DFT results

- interstitial F at the coincidence interface of Si-terminated CoSi2(111) with N-terminated wurtzite AlN(000-1), 1 solute per 1.10 nm², 9:13 surface unit cell match, twist angle 13.9°, AlN strain 0.7% and 0.7%: DFT (r2SCAN) (remark: not checked against measurements; an idealized interface, with no sites tried inside the AlN; a lower, rearranged form isn't counted; a lower, rearranged form on a fracture surface isn't counted; the conductor would break within itself first; includes a transfer of charge that parted faces wouldn't have) free-surface segregation energy from its most stable form, which pushes one Co off its site into an interstice, in bulk CoSi2 (negative if bound) (solute on the AlN fracture surface) -1.83 eV
- interstitial N at the coincidence interface of Si-terminated CoSi2(111) with Si-terminated 3C-SiC(111), one solute atom per 1.10 nm², matched at 9:13 surface cells, rotated by 13.9°, SiC strained by 1.5% and 1.5%: DFT (r2SCAN) (remark: not checked against measurements; an idealized interface, with no sites tried inside the SiC) free-surface segregation energy from its most stable form, which pushes one Co off its site into an interstice, in bulk CoSi2 (negative if bound) (solute on the CoSi2 fracture surface) -1.41 eV